Calculated properties

orthorhombic NaLiCrO4 (Cmcm, No. 63) by PET-OMAD-S (machine-learned potential) → mean atomic volume 12.5 Å³/atom
monoclinic Pb4SO3 (Pm, No. 6) by rVV10 → mean separation ⟨d⟩ between oxygen and its 4 closest neighbors 2.522 angstrom, mean separation ⟨d⟩ between sulfur and its 4 closest neighbors 2.686 angstrom
orthorhombic Ga3Al2As5 (Imm2, No. 44), (100) surface plane, 8.1 Å film by DFT-LDA → electron affinity 4.09 eV
trigonal Si3SnC2 (P321, No. 150) by SevenNet-l3i5 (machine-learned potential) → ΔE_f 0.33 eV/atom
PdNiSi2 (Pmn21), (100) surface, 6.8 Å film by GGA-PBE → average nearest-neighbour interatomic distance 2.303 angstrom, film thickness (nucleus to nucleus) 5.019 angstrom, minimum atomic pair distance r_min 2.229 angstrom
monoclinic HfSnS2Se2 (Pm, No. 6), nanosheet, 2 layers by HSE (remark: doubtful: the step to a band edge, which was taken from another method's bands, may not hold here) → ionization potential (IP) 6.52 eV
AlN (Fm-3m), (110) surface, 12.9 Å film by GGA-PBE → ionization potential (IP) 4.57 eV [measured: AlN (P63mc): ionisation energy = 9.5 eV (air-exposed epitaxial film, unchanged after sputter and anneal, synchrotron ARUPS)]
hexagonal MoSeTe (P-6m2, No. 187), niobium incorporated on the molybdenum sublattice (next to 3 Se and 3 Te), 25% Nb by GGA-PBE (remark: doubtful: the moment doesn't fit the electron count, so bands are partly filled on this k-mesh) → total spin moment per cell 0.562 Bohr magnetons, max. atomic spin moment m_s 0.438 Bohr magnetons
PtSn2, (111) film, about 11 Å thick, with Ru for the outermost Sn by GGA-PBE → theoretical band gap 0.00 eV
orthorhombic TaWCN (Pmm2, No. 25), neutral tungsten vacancy, 32-atom cell, from the pure elements by rSCAN (remark: doubtful: it includes the strain energy of another functional's geometry) → defect formation energy 4.14 eV
tetragonal Cs2Pb2BrCl5 (I4/mmm, No. 139) by PET-OMAD-S+D3(BJ) (machine-learned potential) → ΔE_f -1.59 eV/atom
L21 ScCu2In, (110) surface plane, 6.8 Å film by WC (remark: doubtful: it includes the strain energy of another functional's geometry) → surface energy γ 1.64 J/m^2